crystal; space group; method; energy offset between the first and second valence bands [eV]
As₃RbZn₄; P4/mmm; DFT-r2SCAN; 0.00
As₄GeMg₃Rb₂; C222; r2SCAN+rVV10; 0.16
AsBr₅Sr₄; C2/m; r2SCAN+rVV10; 0.35
Fr₂S₃Si; C2/m; r2SCAN+rVV10; 0.00
Cl₆LiPtRb; P312; r2SCAN+rVV10; 0.01
ZnAl2O4 spinel; Fd-3m; DFT-r2SCAN; 0.00
Ba₂O₆PdTh; Fm3̄m; DFT-r2SCAN; 0.00
C₂₈H₄₀O₂; P1̄; r2SCAN+rVV10; 0.00
CaS₃Sr₂; P3̄m1; r2SCAN+rVV10; 0.00
As₂O₈SbTl; P3̄; DFT-r2SCAN; 0.75
C₉H₁₃N₅O₆; P1̄; r2SCAN+rVV10; 0.15
CaGa₂GeO₆; C2/c; DFT-r2SCAN; 0.00
Ba₂LiSi₃; Fddd; DFT-r2SCAN; 0.29
ilmenite-type O₃TiZn; R3̄; DFT-r2SCAN; 0.00
C₂H₄O₂N₂; P2₁/c; r2SCAN+rVV10; 0.35
C₁₄H₁₁ClO₂; P1̄; r2SCAN+rVV10; 0.01